Li2TlBiMgSe4 (R3m, rhombohedral) by r²SCAN => theoretical band gap 1.17 eV
HfGeO4 (I4_1/amd, tetragonal) by HSE06 => theoretical band gap 6.29 eV
Cs2Se3S (P2_1/c, monoclinic) by r²SCAN+rVV10 => theoretical band gap 1.52 eV
ZnUO4 (P2/c, monoclinic) by DD-r²SCANH with spin-orbit coupling => theoretical band gap 3.25 eV